Computed values

r2SCAN meta-GGA gives an In atom (bonded to 5 O at 2.12 to 2.21 Å) in amorphous InGaO_x (In/Ga = 2/1) (sample 6, generated by quenching, no defect introduced) (remark: such values missed their lab check, which had only other elements; a learned potential made the glass) a quadrupole coupling C_Q of ¹¹⁵In of 372 MHz and a field-gradient asymmetry η of 0.21.
HSE06 on r2SCAN geometries gives an In atom (bonded to 5 O; 2.49 Å from the defect) at an O vacancy holding one H (charge -1; as H on metal; the missing O was bonded to 2 In and 2 Zn; nearest metals Zn at 2.1 Å, Zn at 2.2 Å, In at 2.5 Å, In at 2.5 Å and In at 3.2 Å) in amorphous InZnO_x (In/Zn = 2/1) (remark: such values missed their lab check, which had only other elements; a learned potential made the glass; the structure isn't a minimum in HSE06; it may ionize in a larger cell; metals trap two of the electrons, and in HSE06 such forms are almost never as stable as charge +1; includes a lasting rearrangement of the glass) a quadrupole coupling C_Q of ¹¹⁵In of 253 MHz.
HSE06 on r2SCAN geometries predicts that an In atom (bonded to 6 O at 2.07 to 2.43 Å) in a-InGaZnO (In:Ga:Zn = 2:3:1) (sample 6, generated by quenching, no defect introduced) (remark: such values missed their lab check, which had only other elements; a learned potential made the glass) has a quadrupole coupling C_Q of ¹¹⁵In of -323 MHz.
HSE06 on r2SCAN geometries gives an In atom (bonded to 6 O at 2.10 to 2.34 Å) in a-InGaZnO (In:Ga:Zn = 3:2:1) (sample 8, generated by quenching, no defect introduced) (remark: such values missed their lab check, which had only other elements; a learned potential made the glass) a quadrupole coupling C_Q of ¹¹⁵In of 190 MHz.
LAK on r2SCAN geometries gives an In atom (bonded to 6 O; 2.05 Å from the defect) at an O vacancy (charge +2; the missing O was bonded to 3 In; nearest metals In at 2.1 Å, In at 2.2 Å, In at 2.4 Å, In at 2.8 Å and In at 3.3 Å) in In2O3 in the amorphous phase (remark: such values missed their lab check, which had only other elements; a learned potential made the glass) a quadrupole coupling C_Q of ¹¹⁵In of -168 MHz.